Simulation summary

According to LDA, rhombohedral S8 Sn3 Ti1 (#166) has an electron effective mass of 0.59 electron masses.
At the SevenNet-l3i5 (machine-learned potential) level, monoclinic Co1 Ge4 Pt3 (#6) (remark: without LO-TO splitting) shows a highest zone-center phonon of 244 cm⁻¹.
According to rev-vdW-DF2, trigonal C1 Pt1 Si1 Sn1 (#156) ((0001) biaxial strain, ε = -0.75%) has a volume of 16.1 Å³ per atom.
According to LDA, cubic C1 Si7 (#215) has a bulk modulus of 114 GPa.